First-principles data

1. chalcopyrite CdSnAs2 (I-42d), Te substituting for Sn, 1 in 8: mBEEF (remark: doubtful: it includes the strain energy of another functional's geometry) substitution energy 1.9 eV